Within r²SCAN+U, trigonal CrTi5Nb18O36 (space group P3, trigonal) is found to have a theoretical density of 5.37 g cm⁻³ and a formation energy with respect to competing phases of 10 meV/atom.